Simulation summary

We ran DFT (r2SCAN) on an O atom (bonded to 2 Ga and 1 Zn at 1.82 to 2.02 Å) in In-Ga-Zn oxide (amorphous, 1:3:6 metal atomic ratio) (pristine structure from quench run 1) (remark: such values missed their lab check; a learned potential made the glass) and found that its quadrupole coupling C_Q of ¹⁷O is 4.89 MHz and its field-gradient asymmetry η is 0.67.

When an O atom (bonded to 3 In and 1 Zn; 3.15 Å from the defect) at interstitial H (charge -1; as a hydroxyl; nearest metals Ga at 2.4 Å, In at 2.5 Å, In at 2.7 Å, In at 2.9 Å and In at 3.1 Å) in InGaZnO4 in the amorphous phase is calculated with HSE06 on r2SCAN geometries (remark: such values missed their lab check; a learned potential made the glass; metals trap two of the electrons, and in HSE06 such forms are almost never as stable as charge +1; includes a lasting rearrangement of the glass), the quadrupole coupling C_Q of ¹⁷O is -1.79 MHz.

When an O atom (bonded to 3 In; 3.10 Å from the defect) at an O vacancy holding two H (charge 0; as two H on metals; the missing O was bonded to 4 In; nearest metals In at 2.1 Å, In at 2.2 Å, In at 2.6 Å, In at 2.6 Å and In at 3.5 Å) in amorphous oxide of In and Ga in the atomic ratio 2:1 is calculated with LAK on r2SCAN geometries (remark: such values missed their lab check; a learned potential made the glass), the quadrupole coupling C_Q of ¹⁷O is 4.44 MHz.

When an O atom (bonded to 1 In and 3 Zn; 3.16 Å from the defect) at interstitial H (charge -1; as H on metal; nearest metals Zn at 1.7 Å, Zn at 1.9 Å, In at 2.5 Å, Zn at 2.6 Å and Zn at 2.7 Å) in amorphous oxide of In and Zn in the atomic ratio 1:5 is calculated with HSE06 on r2SCAN geometries (remark: such values missed their lab check; a learned potential made the glass; usually not the lowest form at this charge), the quadrupole coupling C_Q of ¹⁷O is 2.04 MHz.

When an O atom (bonded to 3 In and 1 Zn; 2.80 Å from the defect) at an O vacancy (charge +2; the missing O was bonded to 2 In and 1 Zn; nearest metals Zn at 2.1 Å, In at 2.2 Å, In at 2.3 Å, In at 3.3 Å and Zn at 3.5 Å) in amorphous In-Ga-Zn oxide (In:Ga:Zn = 2:1:3) is calculated with DFT (r2SCAN) (remark: such values missed their lab check; a learned potential made the glass), the quadrupole coupling C_Q of ¹⁷O is 1.76 MHz and the field-gradient asymmetry η is 0.71.

We ran LAK on r2SCAN geometries on an O atom (bonded to 2 In and 1 Ga; 3.88 Å from the defect) at interstitial H (charge -1; as a hydroxyl; nearest metals Ga at 2.3 Å, In at 2.5 Å, In at 2.8 Å, In at 3.1 Å and In at 3.4 Å) in amorphous oxide of In and Ga in the atomic ratio 1:1 (remark: such values missed their lab check; a learned potential made the glass; metals trap two of the electrons, and in HSE06 such forms are almost never as stable as charge +1; includes a lasting rearrangement of the glass) and found that its quadrupole coupling C_Q of ¹⁷O is 4.09 MHz.

When an O atom (bonded to 3 Ga; 3.60 Å from the defect) at an O vacancy (charge 0; the missing O was bonded to 3 Ga; nearest metals Ga at 1.3 Å, Ga at 1.8 Å, Ga at 1.9 Å, Ga at 3.2 Å and Ga at 3.4 Å) in Ga2O3 in the amorphous phase is calculated with DFT (r2SCAN) (remark: such values missed their lab check; a learned potential made the glass; includes a lasting rearrangement of the glass), the quadrupole coupling C_Q of ¹⁷O is 5.93 MHz and the field-gradient asymmetry η is 0.28.

We ran r2SCAN with semicore states on an O atom (bonded to 1 In, 1 Ga and 2 Zn at 1.85 to 2.21 Å) in In-Ga-Zn oxide (amorphous, 1:1:2 metal atomic ratio) (pristine structure from quench run 1) (remark: such values missed their lab check; a learned potential made the glass) and found that its quadrupole coupling C_Q of ¹⁷O is 3.58 MHz.

When an O atom (neighbours Zn at 1.90 Å (which has 4 O), Zn at 1.95 Å (4 O), Zn at 2.13 Å (4 O), In at 2.15 Å (6 O); 2.44 Å from the defect) at interstitial H (charge -1; as H on metal; nearest metals Zn at 1.7 Å, Zn at 1.7 Å, Zn at 2.6 Å, Zn at 2.6 Å and Zn at 2.7 Å) in amorphous oxide of In and Zn in the atomic ratio 1:3 is calculated with DFT (r2SCAN) (remark: such values missed their lab check; a learned potential made the glass; usually not the lowest form at this charge), the quadrupole coupling C_Q of ¹⁷O is -1.04 MHz and the field-gradient asymmetry η is 0.59.

When an O atom (bonded to 3 In and 1 Zn at 2.13 to 2.25 Å) in amorphous In-Ga-Zn oxide (In:Ga:Zn = 2:2:1) (defect-free, quenched sample 5) is calculated with DFT (r2SCAN) (remark: such values missed their lab check; a learned potential made the glass), the quadrupole coupling C_Q of ¹⁷O is 2.81 MHz and the field-gradient asymmetry η is 0.81.

We ran LAK on r2SCAN geometries on an O atom (bonded to 3 In; 3.31 Å from the defect) at an O vacancy (charge +2; the missing O was bonded to 4 In; nearest metals In at 2.2 Å, In at 2.5 Å, In at 2.6 Å, In at 2.6 Å and In at 3.7 Å) in In-Ga-Zn oxide (amorphous, 10:1:1 metal atomic ratio) (remark: such values missed their lab check; a learned potential made the glass) and found that its quadrupole coupling C_Q of ¹⁷O is 4.98 MHz.

We ran LAK on r2SCAN geometries on an O atom (neighbours Ga at 1.92 Å (which has 4 O), Zn at 1.99 Å (4 O), In at 2.15 Å (5 O), In at 2.48 Å (6 O); 2.55 Å from the defect) at an O vacancy (charge 0; the missing O was bonded to 2 In, 1 Ga and 1 Zn; nearest metals In at 1.4 Å, Ga at 1.7 Å, Zn at 2.5 Å, In at 2.5 Å and In at 3.7 Å) in In-Ga-Zn oxide (amorphous, 3:1:1 metal atomic ratio) (remark: such values missed their lab check; a learned potential made the glass) and found that its quadrupole coupling C_Q of ¹⁷O is 2.61 MHz and its field-gradient asymmetry η is 0.67.